DFT results

* orthorhombic Ni3Sr6O11 (Immm): DFT (r2SCAN) (remark: the magnetic order is undecided) magnetic moment per atom 0.12 Bohr magnetons per atom
* monoclinic Ti19S20 (Cm): DFT (r2SCAN) (remark: the magnetic order is undecided) magnetic moment per atom 0.00 Bohr magnetons per atom
* monoclinic thallium(I) tungstate (Tl2WO4) (C2/m): r2SCAN+rVV10 magnetic moment per atom 0.00 Bohr magnetons per atom
* Th2Ni2Bi (P4/mbm): DFT (r2SCAN) magnetic moment per atom 0.00 Bohr magnetons per atom
* orthorhombic PbNb2B3 (Cmmm): DFT (r2SCAN) magnetic moment per atom 0.00 Bohr magnetons per atom
* hexagonal Ti4C3Sb2 (P6_3/mmc): r2SCAN+rVV10 magnetic moment per atom 0.00 Bohr magnetons per atom
* cubic Zn3Cu2Ni2Ge (Pn-3m): r2SCAN+rVV10 magnetic moment per atom 0.00 Bohr magnetons per atom
* RhAuZn2 (Fm-3m): DFT (r2SCAN) magnetic moment per atom 0.00 Bohr magnetons per atom